Computed values

At the r2SCAN level, SnGeSiS6 (Cc, no. 9) shows a CBM effective mass of 0.63 mₑ.
According to PBE, ScLaSi2O7 (C2) has a CBM effective mass of 2.02 mₑ.
At the RPBE level, SrMgTi2O6 (Fm-3m) shows a CBM effective mass of 0.61 mₑ.
At the LAK level, alpha-CsSnBr3 shows a CBM effective mass of 0.17 mₑ.
According to LDA, Mg2GeTiO6 (Cc, no. 9) has a CBM effective mass of 0.52 mₑ.
According to PBEsol, 8H-ZnS (P63mc) has a CBM effective mass of 0.17 mₑ. As measured, ZnS (phase not stated) has an electron mass of 0.28 m_e (at Γ).
At the PBEsol level, ordered Hg0.5Zn0.5S (Cm, no. 8) shows a CBM effective mass of 0.07 mₑ.
According to r2SCAN, Be3CdO4 (I-42m, no. 121) (at the lattice parameters of Be3MgO4) has a CBM effective mass of 0.42 mₑ.
According to mBJ, fluorite ZrO2 (7.5 GPa) has a CBM effective mass of 1.01 mₑ.
At the PBEsol level, an isolated sheet of ordered W0.5Mo0.5O3 shows a CBM effective mass of 0.47 mₑ.
According to LDA, GeBi3SbTe7 (P3m1, no. 156) (+1.2% biaxial strain parallel to (0001)) has a CBM effective mass of 0.12 mₑ.
According to optB88-vdW, MgVAsO6 (Cm, no. 8) (3 GPa) has a CBM effective mass of 1.25 mₑ.
According to PBE, Y3InGa3AlN8 (Pm, no. 6) (uniaxial [001] strain of +3%) has a CBM effective mass of 0.23 mₑ.
According to PBE, ordered Mg0.4Zn0.6O (C2/m, no. 12) has a CBM effective mass of 0.24 mₑ.
At the mBJ level, Cu3Ga2AlO6 (C2/m, no. 12) shows a CBM effective mass of 0.59 mₑ.
According to PBE, YAlN2 (P3m1) has a CBM effective mass of 0.33 mₑ.
According to PBE, an isolated sheet of ZrSnS4 has a CBM effective mass of 0.38 mₑ.
According to PBEsol, Si2As2O (Cmc2_1, no. 36) (-2.25% (100) biaxial strain, out-of-plane dimension fixed) has a CBM effective mass of 0.35 mₑ.
According to PBE, ZnV2O6 (C2, no. 5) (+2.25% (001) biaxial strain, out-of-plane dimension fixed) (remark: doubtful: the k-points may have missed a band edge, or a crossing of bands) has a CBM effective mass of 4.07 mₑ.
At the LDA level, GeZnO2 (P4mm) shows a CBM effective mass of 0.78 mₑ.
At the LDA level, In2Te5 (I4/m, no. 87) shows a CBM effective mass of 0.31 mₑ.
At the PBEsol level, Sr2ZrPbO6 (P4/mmm, no. 123) shows a CBM effective mass of 0.21 mₑ.
According to rev-vdW-DF2, BaGeF2I2 (R-3m, no. 166) has a CBM effective mass of 0.52 mₑ.
According to MS2, YScGaN3 (C2/m, no. 12) has a CBM effective mass of 0.39 mₑ.
According to PBEsol, Ce2HfO6 (Immm) (+2% uniaxial strain along [100]) (remark: doubtful) has a CBM effective mass of 5.90 mₑ.
At the GLLB-SC level, BaPbSn2O6 (P4/mmm, no. 123) (uniaxial [001] strain of +1%) shows a CBM effective mass of 0.28 mₑ.
According to PBE, ScInAl2O6 (P-3m1) has a CBM effective mass of 0.44 mₑ.
According to PBE, ordered Hf0.25Ti0.75O2 (C2/m, no. 12) (uniaxial [010] strain of -1.5%) (remark: doubtful) has a CBM effective mass of 0.85 mₑ.
At the PBE level, HfMoO5 (Pm, no. 6) (+3% biaxial strain parallel to (001)) (remark: doubtful: the k-points may have missed a band edge, or a crossing of bands) shows a CBM effective mass of 1.40 mₑ.
At the PBE level, VNbO5 (Pm, no. 6) (+0.8% biaxial strain parallel to (001)) (remark: doubtful) shows a CBM effective mass of 1.01 mₑ.
At the LDA level, BaSrHfZrO6 (Pmmm, no. 47) (uniaxial [001] strain of -0.5%) shows a CBM effective mass of 0.47 mₑ.
At the PBEsol level, In2Ga3AlN6 (Cm, no. 8) (-3% biaxial strain parallel to (001)) shows a CBM effective mass of 0.14 mₑ.